compound & symmetry & theory & remark & result & measured \\
\hline
rutile titanium dioxide & - & PBE0 & - & Hill shear modulus 127.1 GPa; modulus of elasticity (Hill average) 324.6 GPa; elastic stiffness constant C$_{11}$ 303.9 GPa; elastic stiffness constant C$_{12}$ 196.4 GPa; elastic stiffness constant C$_{13}$ 173.2 GPa; elastic stiffness constant C$_{33}$ 543.1 GPa & shear modulus = 111.5 GPa (rutile, polycrystal, 298 K), Young's modulus = 283 GPa (rutile, ceramic), C11 = 271.43 GPa (rutile, single crystal, 298 K), C12 = 178 GPa (rutile, single crystal, 298 K, adiabatic), C13 = 149 GPa (rutile, single crystal, 293 K), C33 = 460 GPa (rutile, single crystal) \\
Cd$_{2}$BaCs$_{2}$S$_{4}$ & C2/m & PET-OMat-S (machine-learned potential) & - & Hill shear modulus 10.27 GPa; modulus of elasticity (Hill average) 26.12 GPa; max. Γ phonon freq. (computed cell) 271.5 cm⁻¹; polycrystalline Poisson's ratio ν (Hill average) 0.272; v$_{L}$ (polycrystal) 2.807 km/s; polycrystalline transverse sound velocity 1.571 km/s & - \\
Cd4HgS2Se3 & Cm & PET-MAD-S 1.6 (machine-learned potential) & - & Hill shear modulus 14.72 GPa; modulus of elasticity (Hill average) 40.36 GPa; max. Γ phonon freq. (computed cell) 276.2 cm⁻¹; enthalpy of mixing ΔH$_{mix}$ from the Cm end members Cd$_{5}$S$_{2}$Se$_{3}$ and Hg$_{5}$S$_{2}$Se$_{3}$ 2.578 meV/atom; polycrystalline Poisson's ratio ν (Hill average) 0.371; v$_{L}$ (polycrystal) 3.535 km/s & - \\
MgBaSi & Pnma & DFT (r2SCAN) & - & Hill shear modulus 23.27 GPa; modulus of elasticity (Hill average) 57.38 GPa; polycrystalline Poisson's ratio ν (Hill average) 0.233; v$_{L}$ (polycrystal) 4.204 km/s; polycrystalline transverse sound velocity 2.481 km/s; Debye temperature (elastic) 270.2 K & - \\
Ni$_{5}$PtCo & R3m & PET-OMat-S (machine-learned potential) & - & Hill shear modulus 94.50 GPa; modulus of elasticity (Hill average) 246.3 GPa; elastic stiffness constant C$_{11}$ 367.7 GPa; elastic stiffness constant C$_{12}$ 150.1 GPa; elastic stiffness constant C$_{13}$ 118.3 GPa; elastic stiffness constant C$_{33}$ 367.2 GPa & - \\
Ba$_{4}$S$_{3}$O & P-43m & MACE-MPA-0 (machine-learned potential) & - & Hill shear modulus 8.39 GPa; modulus of elasticity (Hill average) 23.45 GPa; max. Γ phonon freq. (computed cell) 250.2 cm⁻¹; enthalpy of mixing ΔH$_{mix}$ from the F-43m end members BaO and BaS 45.76 meV/atom; polycrystalline Poisson's ratio ν (Hill average) 0.397; v$_{L}$ (polycrystal) 3.738 km/s & - \\
Y4P3Sb & Cmmm & PET-MAD-S 1.6 (machine-learned potential) & - & Hill shear modulus 53.61 GPa; modulus of elasticity (Hill average) 130.2 GPa; max. Γ phonon freq. (computed cell) 277.6 cm⁻¹; polycrystalline Poisson's ratio ν (Hill average) 0.214; v$_{L}$ (polycrystal) 5.535 km/s; polycrystalline transverse sound velocity 3.339 km/s & - \\
SnAgNaBeSe$_{4}$ & I-4 & PET-OMAD-S (machine-learned potential) & - & Hill shear modulus 12.94 GPa; modulus of elasticity (Hill average) 35.50 GPa; max. Γ phonon freq. (computed cell) 504.1 cm⁻¹; enthalpy of mixing ΔH$_{mix}$ from the I-42m end members BeAg$_{2}$SnSe$_{4}$ and BeNa$_{2}$SnSe$_{4}$ 8.211 meV/atom; polycrystalline Poisson's ratio ν (Hill average) 0.372 & - \\
Ga$_{3}$B$_{2}$NP$_{4}$ & R3m & DFT-PBEsol & - & Hill shear modulus 79.61 GPa; modulus of elasticity (Hill average) 195.5 GPa; elastic stiffness constant C$_{11}$ 221.2 GPa; elastic stiffness constant C$_{12}$ 61.79 GPa; elastic stiffness constant C$_{13}$ 56.94 GPa; elastic stiffness constant C$_{33}$ 290.8 GPa & - \\
FeCoNi2 & Pm & MACE-MPA-0 (machine-learned potential) & doubtful: it relaxed to a cell whose proportions differ from the given one's by over 8% & Hill shear modulus 86.28 GPa; modulus of elasticity (Hill average) 224.1 GPa; max. Γ phonon freq. (computed cell) 247.8 cm⁻¹; polycrystalline Poisson's ratio ν (Hill average) 0.299; v$_{L}$ (polycrystal) 5.914 km/s; polycrystalline transverse sound velocity 3.169 km/s & - \\
In$_{4}$As$_{3}$PS$_{8}$Se$_{8}$ & C2 & PET-OMat-S+D3(BJ) (machine-learned potential) & - & Hill shear modulus 10.19 GPa; modulus of elasticity (Hill average) 26.30 GPa; max. Γ phonon freq. (computed cell) 530.5 cm⁻¹; enthalpy of mixing ΔH$_{mix}$ from the C2 end members InPS$_{2}$Se$_{2}$ and InAsS$_{2}$Se$_{2}$ 0.360 meV/atom; polycrystalline Poisson's ratio ν (Hill average) 0.290; v$_{L}$ (polycrystal) 2.852 km/s & - \\
Cu$_{3}$NiCo$_{6}$ & P3m1 & MACE-MPA-0 (machine-learned potential) & - & Hill shear modulus 71.65 GPa; modulus of elasticity (Hill average) 188.3 GPa; elastic stiffness constant C$_{11}$ 292.0 GPa; elastic stiffness constant C$_{12}$ 150.2 GPa; elastic stiffness constant C$_{13}$ 83.53 GPa; elastic stiffness constant C$_{33}$ 306.1 GPa & - \\